## ZrAgGa2 in P4/mmm, at 1.5 GPa
SG4 results
electronic density of states near the Fermi level (within about 0.2 eV): 0.349 states/eV per atom
average vF: 6.393 10⁵ m/s